rev-vdW-DF2 gives the band of the symmetric N-H stretch of weakly hydrogen-bonded NH2 bonded to Si (one mode per cell) at the reacting site after the step N-H* + Si(nPr)(OMe)3 → N-Si(nPr)(OMe)2* + MeOH on β-Si3N4(0001) with 6.0 NH2 and 6.0 NH per nm² (1.5 nm² cell) (remark: such values missed their lab check in r2SCAN+rVV10; the product may have lower forms) a harmonic wavenumber of 3381 cm^-1.
r2SCAN+rVV10 predicts that the band of the O-H stretch of weakly hydrogen-bonded OH bonded to Si (the lower in wavenumber of 2 such; one mode per cell) at the reacting site before the step In-O-H* + HfCl4 → In-O-HfCl3* + HCl (earlier: InMe3 binds at O-H and loses Me as CH4, then H2O replaces the grafted group's Me with OH, releasing CH4 (twice)) on hydroxylated (101) face of α-cristobalite SiO2 with 4.9 OH nm⁻² present as single silanols (lateral cell size 1.6 nm²) (remark: such values missed their lab check in r2SCAN+rVV10) has a harmonic wavenumber of 3715 cm^-1 and a harmonic band position after H → D exchange of 2705 cm^-1.
r2SCAN+rVV10 gives the band of the antisymmetric deformation of CH3 bonded to C (4 modes per cell) at the reacting site after the step O-AlMe(OiPr)* + H2O → O-Al(OH)(OiPr)* + CH4 (earlier: AlMe2(OiPr) monomer binds at O-H and loses Me as CH4) on amorphous InGaZnO4 surface with 6.9 OH groups per nm² (lateral cell size 1.2 nm²) (remark: such values missed their lab check in r2SCAN+rVV10; one small patch, and a learned potential made the glass; the product may have lower forms) an intensity-weighted average harmonic wavenumber of 1488 cm^-1 and a harmonic band position after H → D exchange of 1071 cm^-1.
rev-vdW-DF2 predicts that the band of the O-H stretch of OH bonded to two Hf and Mo (one mode per cell) at the reacting site after the step O-H* + MoO2Cl2 → O-MoO2Cl* + HCl on (001) facet of monoclinic HfO2 hydroxylated to 7.6 bridging OH sites per nm² (lateral cell size 1.1 nm²) (remark: such values missed their lab check in r2SCAN+rVV10; the product may have lower forms) has a harmonic wavenumber of 3616 cm^-1.